Pb$_{2}$SbCl (R$\bar{3}$m, rhombohedral)
functional: HSE06 with spin-orbit coupling
HSE06+SOC band gap: 0.00 eV

Sr$_{2}$PbLaI$_{3}$ (P4/mmm, tetragonal)
functional: HSE06 with spin-orbit coupling
HSE06+SOC band gap: 0.00 eV
HSE06 topological band gap: 0.00 eV

BiTeAt (P$\bar{3}$m1, trigonal)
functional: HSE06 with spin-orbit coupling
HSE06+SOC band gap: 0.15 eV
E$_{inv}$ (HSE06, negative for inverted bands): -0.34 eV
HSE06 topological band gap: 0.15 eV

Sn$_{2}$PoTe (P4/mmm, tetragonal)
functional: HSE06 with spin-orbit coupling
HSE06+SOC band gap: 0.00 eV
E$_{inv}$ (HSE06, negative for inverted bands): -0.64 eV
HSE06 topological band gap: 0.00 eV